compound & space group & case & theory & remark & volume per atom [Å³ per atom] \\
\hline
orthorhombic titanium orthosilicate (TiSiO$_{4}$) & Pmma, orthorhombic & +2.25% isotropic strain within the (001) plane & DFT-PBE & - & 21.0 \\
TiBiFe2O6 & R3 & +0.8% uniaxial strain along [1-100] & DFT-PBEsol & not the ground state & 11.5 \\
trigonal ordered Sc$_{0.5}$Al$_{0.5}$N & P3m1, trigonal & - & MS2 & - & 12.4 \\
IrNi3Si8 & R-3m & - & DFT-r2SCAN & - & 13.6 \\
orthorhombic TiTaSiGe & Pmmm, orthorhombic & - & DFT-PBE & - & 15.9 \\
SnSi3Ge4 & Pmm2 & -1.5% biaxial strain in the (001) plane & PET-OMat-S (machine-learned potential) & - & 23.2 \\
TiTa5Ru6 & P2/m & at 6 GPa & DFT-r2SCAN & - & 15.2 \\
trigonal CaNiZnF$_{6}$ & P-31c, trigonal & - & PBE+U & - & 13.3 \\